zinc metatitanate (P-1, triclinic), neutral vacancy on the O sublattice (2-fold site), 30-atom supercell, referenced to the pure elements by SevenNet-0 (machine-learned potential) (remark: doubtful: a label or description may not fit the structure that was computed) => formation energy E_f 4.73 eV